{"compound": "Cu2Rb3Cl7", "space_group": "Ccce", "method": "HSE06", "largest atomic moment [μB]": 0.64, "magnetisation [T]": 0.00}
{"compound": "ScCo2B2", "space_group": "I4/mmm", "system": "compare: mixture", "method": "LDA", "volume in LDA [Å³ per atom]": 9.64, "formation energy in LDA [eV per atom]": -0.724}